DFT results

Task: estimate the HSE result for a C vacancy with 4 N in place of 4 Si beside it near the interface of SiO2 on the polar faces of 4H-SiC (3.8 Å deep in 4H-SiC, interface 1, Si-face (0001) 4H-SiC/SiO2) (remark: one site in one model).
Answer: net spin magnetic moment in charge state 0 0.00 μB